Simulation summary

At the PET-MAD-S 1.6 (machine-learned potential) level, Ti6Si3N2 (space group C2/m) shows a bulk modulus of 143 GPa.